formula, space group, method, result
ordered ZnSn₀.₅Ge₀.₅N₂, #82, HSE, calculated direct band gap 2.08 eV; calculated band gap including spin-orbit coupling 2.07 eV; density ρ 6.35 g/cm^3; energy relative to competing phases 31 meV per atom
CuHgInTe₃, #8, HSE, calculated direct band gap 0.55 eV; calculated band gap including spin-orbit coupling 0.32 eV